First-principles data

* restructured amorphous Si3N4 with fluorine and NH, one impact of a neutral 25 eV He atom, normal incidence, impact parameter 1.77 Å to H (0.7 Å above the top) and 1.30 Å to N (at the top), slab at 0 K, depths below the host's highest atom, negative above it: r2SCAN molecular dynamics (remark: one trajectory, not a mean; a learned potential made the glass) kinetic energy of the slab (at 11.9 fs) 1.55 eV, kinetic energy of the slab (at 13.1 fs) 2.64 eV, kinetic energy of the slab (at 27.5 fs) 3.40 eV, kinetic energy of the slab (at 42.1 fs) 4.91 eV, kinetic energy of the slab (at 55 fs) 5.79 eV, kinetic energy of the slab (at 70.4 fs) 5.16 eV